Calculated properties

1. AgMg2GaSe4 (I-42m, #121): r2SCAN+rVV10 shear modulus 17 GPa, Young's modulus 46 GPa
2. BaTa2Se4 (Pbcm, #57): HSE06 hybrid DFT net magnetic moment 0.00 μB per atom
3. TaW (Fd-3m, #227): r2SCAN meta-GGA formation energy -0.07 eV per atom
4. KMg2BiSe (P2_1/c, #14): HSE06 hybrid DFT calculated band gap 1.28 eV
5. Ag2HgSnSe2S2 (C2, #5): r2SCAN meta-GGA electron-phonon coupling λ with 0.1 holes per atom in r2SCAN 0.46, logarithmic mean energy of the phonons that couple with 0.1 holes per atom in r2SCAN 6.4 meV, superconducting temperature by anisotropic theory with 0.1 holes per atom in r2SCAN 0.6 K, superconducting temperature with 0.1 holes per atom in r2SCAN 0.5 K
6. Cs4Te3S3 (P21): r2SCAN+rVV10 density 4.39 g/cm³, energy above competing phases 17 meV/atom, cohesive energy 2.98 eV/atom
7. Mg3Al2C2S2 (P-3m1, #164): r2SCAN+rVV10 bulk modulus 112 GPa
8. Ba3SiO2N2 (Pnma, #62), temperature: 300: Boltzmann equation in PET-MAD, on a structure that the potential relaxed and DFT didn't share of the lattice thermal conductivity that is tunnelling between modes at 300 K by the Boltzmann equation in a learned potential 39.41 %, share of the heat-carrying phonons' scattering that is by four-phonon collisions at 300 K by the Boltzmann equation in a learned potential 17.4 %, free path beyond which half of the heat is carried at 300 K by the Boltzmann equation in a learned potential 2.1 nm, lattice thermal conductivity along a at 300 K by the Boltzmann equation in a learned potential 0.81 W/(m K), lattice thermal conductivity along b at 300 K by the Boltzmann equation in a learned potential 1.06 W/(m K), lattice thermal conductivity along c at 300 K by the Boltzmann equation in a learned potential 0.75 W/(m K)